Formula & Symmetry & Case & Theory & Largest spin moment on one atom [μB] \\
\hline
GdCN2F & Cmcm & on the lattice of LaCN2F & M05-2X & 6.995 \\